Computed values

- LaSiBO5 stillwellite (P3_1, trigonal): r2SCAN longitudinal piezoelectric e constant maximised over direction 0.37 C/m², highest longitudinal piezoelectric charge constant d 3.6 pC/N, max. shear d coefficient 6.2 pC/N, abs(dh) 2.0 pC/N, effective g33 along the optimum direction 33.5 mV m/N, maximum k_t² 0.6 %